When gaseous RuF3 (name: ruthenium trifluoride) is calculated with binary-encounter-Bethe (BEB) theory on Hartree-Fock orbitals with an ωB97M-V threshold (remark: not checked against measurements; Hartree-Fock's electronic state may differ from DFT's), the electron-impact total ionization cross section (TICS) at 100 eV is 6.79 Å², the electron-impact total ionization cross section (TICS) at 200 eV is 6.33 Å², the electron-impact total ionization cross section (TICS) at 500 eV is 4.24 Å² and the electron-impact total ionization cross section (TICS) at 1000 eV is 2.72 Å². When dissociative electron capture by gaseous WF2 to give WF⁻ and atomic fluorine is calculated with r2SCAN-D4//ωB97X-D3(BJ) (remark: not checked against measurements; a ground state's spin is unsure), the thermochemical threshold at 0 K is 5.05 eV. We ran HSE06 on r2SCAN geometries on an O atom (bonded to 1 In, 1 Ga and 1 Zn; 3.26 Å from the defect) at an O vacancy holding one H (charge +1; as H on metal; the missing O was bonded to 2 Ga and 1 Zn; nearest metals Ga at 1.8 Å, Ga at 2.1 Å, Ga at 3.2 Å, Zn at 3.4 Å and Zn at 3.4 Å) in amorphous In-Ga-Zn oxide (In:Ga:Zn = 1:1:2) (remark: such values missed their lab check; a learned potential made the glass; includes a lasting rearrangement of the glass) and found that its ¹⁷O NMR quadrupolar coupling parameter C_Q is 5.14 MHz. We ran LAK + Boltzmann transport with a constant mean free path on antiperovskite Sc3AlC (space group Pm-3m, cubic) (r2SCAN structure) (remark: the same calculation in r2SCAN missed its lab check) and found that its apparent carrier density 1/(e·abs(⟨RH⟩)) at 295 K is 0.0659 ×10²² cm⁻³ and its μH(295 K) per nm of mean free path is 6.37 cm² V⁻¹ s⁻¹. When adsorbed Co(CO)3(NO) on bare Rh(111) (coverage 1.01 per nm², reacted: split into CoC2NO3 (on Rh) and CO (on Rh), 1 Co-C bond opened) is calculated with r2SCAN+rVV10 (remark: this method missed its lab check; other products may be lower), the ΔE_ads, reactive, from the gas phase (exothermic < 0) is -4.19 eV. When the aqueous cleavage of the Si-O bond of SiF-O at a corner of the cage Si4O6, whose other corners bear H (a cluster model of SiO2) by acid hydrolysis with H3O⁺ (3 further explicit waters, etchant at 1 mol/L, associative path) is calculated with r2SCAN-D4/SMD//B3LYP-D4 (remark: this method missed its lab check; the change with temperature is unreliable; probably too high, as the hydronium must stay beside the bond), the per-bond log10 TST rate (rate in s⁻¹) for 1 M etchant at T = 80 °C is 2.4 and the per-bond log10 TST rate (rate in s⁻¹) for 1 M etchant at T = 160 °C is 2.4. We ran transition-state theory on HSE06-D3(BJ)//r2SCAN+rVV10 on the reaction O-H* + AlMe2(OiPr) → O-AlMe(OiPr)* + CH4 (first ligand exchange) on hydroxylated monoclinic ZrO2(001), with 7.5 bridging OH per nm² (1.07 nm² cell) (remark: r2SCAN+rVV10 missed its lab check on barriers) and found that its log10 of the rate constant in s⁻¹ from the adsorbed state at 100 °C is 3.1, its log10 of the rate constant in s⁻¹ from the adsorbed state at 200 °C is 5.1, its log10 of the rate constant in s⁻¹ from the adsorbed state at 300 °C is 6.4 and its log10 of the rate constant in s⁻¹ from the adsorbed state at 400 °C is 7.4. When the reaction IrCp(CO)2(g) + 2 H2O(g) → Ir(s) + 3/4 CpH(g) + 3/4 CO2(g) + 5/2 CO(g) + 9/4 H2(g) is calculated with optB88-vdW//rev-vdW-DF2 (remark: this method missed its lab check, putting depositions too far uphill), the electronic contribution to the reaction energy is 2.34 eV, the free energy of reaction, ΔGr, at 200 °C and a partial pressure of 1 bar for each gas is -0.22 eV, the free energy of reaction, ΔGr, at 300 °C and a partial pressure of 1 bar for each gas is -0.64 eV and the free energy of reaction, ΔGr, at 400 °C and a partial pressure of 1 bar for each gas is -1.06 eV. When an aluminum-site vacancy in tantalum trialuminide (space group I4/mmm, tetragonal) (the 4d Al site, D022 structure) is calculated with PBEsol + defect scattering theory (remark: not checked against measurements; only the initial slope, as a whole at.% may add far less; may not be converged with the cell's size; spin-orbit coupling would change it), the isotropic average of the dilute-limit defect resistivity per at.% is 51.7 μΩ cm per at.%. When the wet-etch step in which aqueous HF2⁻ cleaves SiH3-Cl at the Si-Cl bond (3 further explicit waters, etchant at 1 mol/L, associative path) is calculated with ωB97M-V/SMD//B3LYP-D4 (remark: this method missed its lab check), the Gibbs energy change ΔG for forming the prereaction complex from the separated reactants at 25 °C is 9.6 kJ mol⁻¹, the G(adduct intermediate) − G(separated reactants) at 25 °C is -21.4 kJ mol⁻¹ and the Gibbs energy ΔG of the post-reactive complex relative to the reactants at infinite separation (25 °C) is -30.2 kJ mol⁻¹. When a C atom (in CH3AlCl; bonded to 3 H and Al) of the adsorbed product of the step N-H* + AlMe2Cl → N-AlMeCl* + CH4 on AlN(10-10) with one NH2 adsorbed at each top-layer Al site and one H at each top-layer N site (coverage 1.08 per nm²) is calculated with HSE06 ΔSCF on r2SCAN+rVV10 geometries (remark: its lab check passed, but had no case like this; the product may have lower forms), the C 1s XPS binding energy referred to the vacuum level of the surface before adsorption and calibrated to a single measured peak is 287.90 eV. When the reaction [C4H9O3P]H* + MoO2Cl2 → [C4H9O3P]MoOCl2(OH)* at a full inhibitor layer of butylphosphonic acid (bound by BuPO3H2 → PC4H10O3* + ½ H2; 5.9 per nm²) on clean Mo(110) (1.54 nm² cell) is calculated with r2SCAN+rVV10, the shorter forming-or-breaking H-O distance at the TS is 0.97 Å, the longer of the two H-O distances involved in the reaction at the transition state is 2.21 Å and the reacting Mo-O distance at the transition state is 2.65 Å. When an O vacancy (charge +1; the missing O was bonded to 1 In, 1 Ga and 2 Zn; nearest metals Ga at 1.9 Å, Zn at 2.2 Å, Zn at 2.3 Å, In at 2.4 Å and Zn at 3.3 Å) in non-crystalline InGaZnO4 is calculated with HSE06 on r2SCAN geometries (remark: not checked against measurements; a learned potential made the glass; it may ionize in a larger cell; this form is never the stable one in HSE06), the RMS field spread σB of the whole In, Ga and H EPR hyperfine pattern about its center of gravity is 70.8 mT, the RMS field spread σB of the whole In, Ga and H EPR hyperfine pattern about its center of gravity (largest single-nucleus contribution excluded) is 23.9 mT and the effective fraction of the ~170-atom cell over which the spin is delocalised (participation ratio) is 0.039. When In-doped wurtzite AlN with In on 33.3% of cation sites (stress-free, one quasi-random Al32In16N48 cell) is calculated with DFT (LDA), the √(C33^D/ρ) is 8.38 km/s. When solid Zr(C4H14NSi2)(OiPr)(C5H5)2 (C4H14NSi2 has SMILES C[SiH](C)[N-][SiH](C)C) (molecular crystal, space group P21/c, 4 formula units per primitive cell, an ordered model of a disordered crystal) is calculated with rev-vdW-DF2, the ⟨Zr–O⟩ is 1.958 Å, the ⟨Zr–N⟩ is 2.135 Å, the ⟨Zr–C⟩ is 2.576 Å, the nearest Si–H distance between neighboring molecules is 3.15 Å, the nearest H–H distance between neighbouring molecules is 2.18 Å and the nearest C–H distance between neighboring molecules is 2.86 Å. We ran DFT (LDA) on anatase-type TiO2 containing 2 oxygen vacancies and 4 Ti-site Y for every 8 formula units (lowest arrangement found, stress-free, space group C2/c, the ideal anatase cell's axes a ≤ b, single domain at 0 K and fixed strain) (remark: the same calculation in r2SCAN+rVV10 missed its lab check; the anatase cell is probably only metastable; the anatase cell is partly reconstructed) and found that its orientationally averaged static dielectric constant is 16.0, its static dielectric tensor component εaa is 10.8, its static dielectric tensor component εbb is 19.9 and its c-axis static κ is 17.2.